Within r2SCAN+rVV10, Ga2AgTe3I (space group Cm, No. 8) is found to have an occupied Te 5s band center relative to the valence band maximum of -11.44 eV, a number of electrons in occupied 5p states per Te atom of 4.3, an occupied Te 5p band center relative to the valence band maximum of -2.89 eV, a number of electrons in occupied 5p states per I atom of 5.2 and an occupied I 5p band center relative to the valence band maximum of -2.99 eV.